First-principles data

We ran r2SCAN on Sc4ZrO (space group R-3m) and found that its formation energy per atom is -1.04 eV atom⁻¹.

When CaMn4O8 (space group P21/c) is calculated with HSE06, the formation energy per atom is -2.03 eV atom⁻¹.

We ran r2SCAN on calcium rhodium carbide (Ca₃RhC₄) (space group #71) and found that its formation energy per atom is -0.15 eV atom⁻¹.

We ran r2SCAN on strontium copper zirconium selenide (Sr₂Cu₂ZrSe₅) (space group #12) and found that its formation energy per atom is -1.48 eV atom⁻¹.

We ran r2SCAN on GaAlTe2 (space group P-6m2) and found that its formation energy per atom is -0.45 eV atom⁻¹.

When thallium mercury telluride (Tl₅Hg₂Te₅) (space group #12) is calculated with r2SCAN+rVV10, the formation energy per atom is -0.25 eV atom⁻¹.

When Zr₃SiO₈ (space group #121) is calculated with r2SCAN+rVV10, the formation energy per atom is -3.60 eV atom⁻¹.

We ran r2SCAN on magnesium titanium molybdenum selenide (MgTiMoSe₄) (space group #8) and found that its formation energy per atom is -1.05 eV atom⁻¹.

We ran r2SCAN+rVV10 on neodymium scandium silicide (NdScSi) (space group #139) and found that its formation energy per atom is -0.72 eV atom⁻¹.

When TiYSbO₆ (space group #149) is calculated with r2SCANh, the formation energy per atom is -2.86 eV atom⁻¹.

When Y2ScTe4 (space group C2/m) is calculated with r2SCAN, the formation energy per atom is -1.59 eV atom⁻¹.

When intermetallic Ti₄AgIn (space group #65) is calculated with r2SCAN, the formation energy per atom is -0.14 eV atom⁻¹.